InHf3N5 (space group P2_1/m) by r2SCAN meta-GGA -> mass per unit volume 10.19 g/cm^3, ΔE vs. competing phases 54 meV atom⁻¹, atomization energy per atom 6.47 eV atom⁻¹
Y3ScO6 (space group Ia-3) by r2SCAN meta-GGA -> magnetization M 0.00 μ_B/atom